hybrid DFT (HSE06) gives the (210) surface of SrGaAlTe4 (P4/nbm) (ending in Te over Sr (out of SrGaAl), Te, Te, GaAl (out of SrGaAl) and Te, from the bulk band edges) an ionisation energy of 4.78 eV.